CoAl3 (P4/mmm), on the lattice of TiAl3
functional: BEEF-vdW
average DOS within approximately ±0.2 eV of the Fermi level: 0.485 states/eV per atom
⟨v_F⟩: 5.950 10⁵ m/s

Zr2TiAu (P4/mmm, no. 123), biaxial ε_∥ = +0.8%, (100) plane
functional: MS2
average DOS within approximately ±0.2 eV of the Fermi level: 0.884 states/eV per atom

Zr3Mo2 (R-3m, no. 166)
functional: r²SCAN+SOC
average DOS within approximately ±0.2 eV of the Fermi level: 0.937 states/eV per atom

NiPtCu8 (P4/m, no. 83), biaxial ε_∥ = +0.8%, (001) plane
functional: HSE06
remark: doubtful
average DOS within approximately ±0.2 eV of the Fermi level: 0.293 states/eV per atom